Calculated properties

Compound & Symmetry & Functional & Result \\
\hline
WPtSi & #62 & PET-OMAD-S (machine-learned potential) & G$_{VRH}$ 77.19 GPa; Hill Young's modulus E$_H$ 209.8 GPa \\
Ba$_2$ZrSnO$_6$ & #123 & SevenNet-l3i5 (machine-learned potential) & G$_{VRH}$ 88.76 GPa; Hill Young's modulus E$_H$ 221.7 GPa; Poisson's ratio (Hill) 0.249; polycrystalline longitudinal sound velocity 6.432 km/s; transverse wave speed c$_T$ in a polycrystalline solid 3.719 km/s; Debye temperature (elastic) 498.1 K \\